Computed values

r2SCAN+U gives the (10-17) surface of O3-sodium ferrite (terminated by half a plane of Na, with O beneath, from the bulk band edges) a CBM depth below vacuum of 2.1 eV.
r2SCAN with HSE06 band edges predicts that a N_i center in β-NaFeO2-type zinc germanium nitride has an E(+/2+) - E_VBM of 0.94 eV, an E_CBM - E(+/2+) of 2.31 eV, an E(0/+) - E_VBM of 1.64 eV, an E_CBM - E(0/+) of 1.61 eV, an E(−/0) - E_VBM of 2.73 eV and an E_CBM - E(−/0) of 0.52 eV.
r²SCAN predicts that a dilute B_Ge center in Mo5Ge3 (I4/mcm, no. 140) has a dissolution enthalpy under solute-saturated conditions of 0.80 eV and a volume change of -9.0 Å³ per solute atom.
r²SCAN predicts that the (01-12) surface of PtNi (R-3m, no. 166) (PtNi-terminated, with PtNi beneath) has a work function Φ of 5.2 eV.
r²SCAN predicts that the (001) surface of Cu2CeGe2 (I4/mmm, no. 139) (terminated by half a plane of Ce, with Ge beneath) has a local magnetic moment of the topmost Ce atoms of 0.99 Bohr magnetons.
r²SCAN predicts that the (100) surface of orthorhombic iron tetraboride (terminated by half a plane of B, with B beneath) has a work function Φ of 4.9 eV.
HSE06 gives the (10-1) surface of NaPTeO5 (P-1, no. 2) (Na-terminated, with O beneath, from the bulk band edges) an E_vac − E_VBM of 6.4 eV.
HSE06 gives a La_Al center in Al2La4O9 (P2_1/c, no. 14) (site 4e at 0.15 0.19 0.62) an E(0/2+) - E_VBM of 0.97 eV, an E_CBM - E(0/2+) of 4.75 eV, an E(−/0) - E_VBM of 5.05 eV, an E_CBM - E(−/0) of 0.66 eV, an E(2−/−) - E_VBM of 5.47 eV and an E_CBM - E(2−/−) of 0.25 eV.
r2SCAN+rVV10 with HSE06 band edges gives a Cr_Cu center in CdCuAgGeSe4 (I-4, no. 82) (remark: further charges may be stable) a number of unpaired electrons in the +1 charge state of 4 and a number of unpaired electrons in the 0 charge state of 5.
r2SCAN with HSE06 band edges predicts that a Co_Mg center in Mg3Rb4H10 (Cmce, no. 64) (site 4a at 0 0 0, in equilibrium with the phases into which the crystal would decompose) (remark: further charges may be stable) has an energy of defect formation with the Fermi level at the gap centre of -0.53 eV.
r2SCAN+rVV10 predicts that CrSnSe3 (P21/m) has a monolayer WF of 5.44 eV, a vertical distance between the top and bottom atoms of a layer of 6.32 Å, a center-to-center distance between adjacent layers in the bulk of 9.21 Å and a distance of closest approach between atoms of different layers of 3.78 Å.
HSE06 gives migration of the nickel interstitial in hexagonal lanthanum(III) oxide (neutral charge state) (remark: this method missed its lab check) a barrier height for (0 0 1) in-plane migration of 0.82 eV.
HSE06 predicts that the (100) surface of Al8SbAs7 (F-43m, no. 216) (terminated by half a plane of Al, with 4 As beneath, from the bulk band edges) has a CBM depth below vacuum of 4.0 eV.
HSE06 gives Ga_i–Be_Ga in β-gallia (remark: Be_Ga–Ga_i(+2) has rearranged away from the named sites) an E_bind (energy cost of separating the pair) for Fermi level at the host's own trapped hole's level of 1.80 eV, an E_bind (energy cost of separating the pair) for E_F = E_v + E_g/2 of 3.07 eV, an E_bind (energy cost of separating the pair) for n-type limit, E_F = E_c of 1.84 eV and an E_bind (energy cost of separating the pair) for neutral pair from neutral constituents of 4.82 eV.
r2SCAN with HSE06 band edges gives an Al_Si center in reidite (zirconium orthosilicate) (in the growth that favours it most) a charge-state +2 formation energy (E_F at the VB maximum) of 1.86 eV, a charge-state +1 formation energy (E_F at the VB maximum) of 1.57 eV, a charge-state 0 formation energy (E_F at the VB maximum) of 1.70 eV and a charge-state -1 formation energy (E_F at the VB maximum) of 2.71 eV.
HSE06 predicts that migration of the germanium interstitial in indium(III) phosphide (InP) (2+ charge state) has a barrier to long-range migration in 3D of 1.37 eV.